DFT results

Cs4Re6Se13 (C2/c), Os substituting for Re (site 2 of 3), 1 in 12 by r²SCAN → a-axis length 10.41 Å, length of lattice vector b 18.29 Å, c-axis lattice parameter 14.28 Å, average distance from the dopant site to its 9 nearest neighbors 2.575 Å, relative variation of the volume per atom 0.465 %
In2MnTeO8 (Cmmm), Pb substituting for In, 1 in 4 by r²SCAN → a-axis length 6.630 Å, length of lattice vector b 6.901 Å, c-axis lattice parameter 6.231 Å, average distance from the dopant site to its 6 nearest neighbors 2.154 Å, relative variation of the volume per atom 1.489 %
titanium zirconium tantalum selenide (TiZr2TaSe8) (C2/m), tellurium replacing selenium (site 1 of 4), 1 in 16 by r2SCAN+D3(BJ) → a-axis length 25.61 Å, length of lattice vector b 3.664 Å, c-axis lattice parameter 6.351 Å, average distance from the dopant site to its 3 nearest neighbors 2.804 Å, relative variation of the volume per atom 1.615 %
nickel (Ni) (R-3m) by GGA-PBEsol → a-axis length 2.447 Å, c-axis lattice parameter 18.06 Å, density 9.368 g/cm3, average nearest-neighbor distance 2.447 Å, shortest interatomic contact 2.447 Å; vs observed: Ni (cubic, Fm-3m): density = 8.9 g/cm³ (293 K)
intermetallic Co14AuNi12 (I4/mmm) by r²SCAN → a-axis length 7.426 Å, c-axis lattice parameter 10.66 Å
intermetallic Ir3Cu4Al3 (P-1), silver replacing copper (next to 4 Al, 4 Cu and 3 Ir), 1 in 12 by GGA-PBEsol → a-axis length 2.820 Å, length of lattice vector b 5.902 Å, c-axis lattice parameter 8.723 Å, average distance from the dopant site to its 11 nearest neighbors 2.724 Å, relative variation of the volume per atom 2.114 %
Ge2N2O (Cm), titanium replacing germanium, 1 in 12 by HSE → a-axis length 5.813 Å, length of lattice vector b 9.429 Å, c-axis lattice parameter 5.154 Å, average distance from the dopant site to its 4 nearest neighbors 1.866 Å, relative variation of the volume per atom 1.630 %
Ag2HgSnS2Te2 (C2), thallium replacing mercury, 1 in 4 by r²SCAN → a-axis length 13.66 Å, length of lattice vector b 6.172 Å, c-axis lattice parameter 6.162 Å, average distance from the dopant site to its 4 nearest neighbors 2.896 Å, relative variation of the volume per atom 1.602 %
yttrium platinum germanide (YPt2Ge) (P6_3/mmc), nickel replacing platinum, 1 in 16 by r²SCAN → a-axis length 4.328 Å, c-axis lattice parameter 9.113 Å, average distance from the dopant site to its 11 nearest neighbors 2.813 Å, relative variation of the volume per atom -0.729 %
InSbO3 (R-3) by r2SCAN+D3(BJ) → a-axis length 5.376 Å, c-axis lattice parameter 19.94 Å, density 5.681 g/cm3, average nearest-neighbor distance 2.016 Å, mean interlayer d-spacing 6.645 Å
AgCu2PS4 (Pmn21), Sn substituting for S (site 1 of 3), 1 in 16 by r²SCAN → a-axis length 7.575 Å, length of lattice vector b 6.413 Å, c-axis lattice parameter 6.249 Å, average distance from the dopant site to its 4 nearest neighbors 2.611 Å, relative variation of the volume per atom 2.749 %
yttrium iridium silicide (Y2Ir3Si5) (C2/c), aluminum replacing silicon (site 1 of 3), 1 in 20 by r²SCAN → a-axis length 12.84 Å, length of lattice vector b 9.964 Å, c-axis lattice parameter 5.804 Å, average distance from the dopant site to its 4 nearest neighbors 2.499 Å, relative variation of the volume per atom 0.344 %
tantalum pentoxide (Ta2O5) (Pmmn), germanium replacing oxygen (site 1 of 3), 10% Ge by r²SCAN → a-axis length 3.772 Å, length of lattice vector b 14.68 Å, c-axis lattice parameter 3.852 Å, average distance from the dopant site to its 2 nearest neighbors 2.635 Å, relative variation of the volume per atom 10.30 %
TaNbAsP (P1), tin replacing phosphorus (next to 2 Nb and 4 Ta), 1 in 12 by r²SCAN → a-axis length 3.398 Å, length of lattice vector b 3.421 Å, c-axis lattice parameter 17.58 Å, average distance from the dopant site to its 6 nearest neighbors 2.709 Å, relative variation of the volume per atom 1.334 %
gadolinium indium oxide (Gd3InO6) (Cmc2_1), mercury replacing indium, 1 in 4 by GGA-PBEsol → a-axis length 8.956 Å, length of lattice vector b 11.21 Å, c-axis lattice parameter 5.601 Å, average distance from the dopant site to its 4 nearest neighbors 2.241 Å, relative variation of the volume per atom -0.364 %
intermetallic Pt2Pd8Bi (C2/m) by r²SCAN → a-axis length 14.37 Å, length of lattice vector b 3.998 Å, c-axis lattice parameter 6.204 Å, density 13.94 g/cm3, average nearest-neighbor distance 2.759 Å, β angle of the conventional unit cell 104.2 degrees